formula & space group & functional & remark & excess enthalpy over a mechanical mixture of Fm-3m KBr and Fm-3m CsBr [meV atom⁻¹] \\
\hline
CsKBr$_2$ & P4/mmm & LAK & doubtful: it includes the strain energy of another functional's geometry & 50.13 \\